Computed values

Formula & Symmetry & System & Method & Result \\
\hline
GeSiC2 & R3m & +3% biaxial strain in the (0001) plane, other dimensions held & optB88-vdW & energy relative to the unstrained cell 29.00 meV/atom; mean in-plane stress, positive in tension 12.10 GPa \\
rock-salt YS & - & -0.8% biaxial strain in the (001) plane & PET-OMAD-S (machine-learned potential) & energy relative to the unstrained cell 2.203 meV/atom; mean in-plane stress, positive in tension -2.215 GPa \\
tetragonal ScInN2 & #123 & -3% biaxial strain in the (001) plane, other dimensions held & DFT (r2SCAN) & energy relative to the unstrained cell 37.04 meV/atom; mean in-plane stress, positive in tension -17.30 GPa \\
delafossite ScCuO2 & #166 & +3% biaxial strain in the (10-10) plane, other dimensions held & DFT (PBEsol) & energy relative to the unstrained cell 26.10 meV/atom; mean in-plane stress, positive in tension 10.66 GPa \\
hexagonal ScAuGe & #186 & -4.5% biaxial strain in the (0001) plane & PET-OMat-S (machine-learned potential) & energy relative to the unstrained cell 64.93 meV/atom; mean in-plane stress, positive in tension -12.43 GPa \\
BN & F-43m & +1% biaxial strain in the (001) plane, other dimensions held & DFT (PBEsol) & energy relative to the unstrained cell 3.403 meV/atom; mean in-plane stress, positive in tension 9.356 GPa \\
tetragonal GeO2 & - & +1.5% biaxial strain in the (100) plane & PET-OMAD-S (machine-learned potential) & energy relative to the unstrained cell 5.156 meV/atom; mean in-plane stress, positive in tension 5.840 GPa \\
cubic C & #227 & -0.8% biaxial strain in the (001) plane & PET-OMat-S (machine-learned potential) & energy relative to the unstrained cell 2.688 meV/atom; mean in-plane stress, positive in tension -9.316 GPa \\
cubic Ca3NSb & #221 & -3% biaxial strain in the (111) plane & PET-OMAD-S (machine-learned potential) & energy relative to the unstrained cell 19.39 meV/atom; mean in-plane stress, positive in tension -4.922 GPa \\
hexagonal close-packed Re & - & -1.5% biaxial strain in the (10-10) plane & PET-MAD-S 1.6 (machine-learned potential) & energy relative to the unstrained cell 10.27 meV/atom; mean in-plane stress, positive in tension -7.463 GPa \\
wurtzite ZnO & #186 & +1% uniaxial strain along [0001] & LDA+U & energy relative to the unstrained cell 0.416 meV/atom \\
wurtzite AlN & P63mc & +3% uniaxial strain along [1-100] & MEAM (force field) & energy relative to the unstrained cell 4.940 meV/atom; uniaxial stress, positive in tension 4.886 GPa \\
wurtzite GaN & #186 & -2.25% biaxial strain in the (0001) plane & GFN1-xTB (tight binding) & energy relative to the unstrained cell 9.209 meV/atom; mean in-plane stress, positive in tension -5.228 GPa \\
antifluorite Rb2Se & #225 & -0.75% biaxial strain in the (001) plane & MS2 & energy relative to the unstrained cell 0.713 meV/atom; mean in-plane stress, positive in tension -0.221 GPa \\
tetragonal TiSiC2 & #115 & -3% biaxial strain in the (110) plane, other dimensions held & MACE-MPA-0 (machine-learned potential) & energy relative to the unstrained cell 26.68 meV/atom; mean in-plane stress, positive in tension -12.98 GPa \\
zinc-blende BeS & #216 & +3% uniaxial strain along [111] & MS2 & energy relative to the unstrained cell 7.916 meV/atom; uniaxial stress, positive in tension 5.947 GPa \\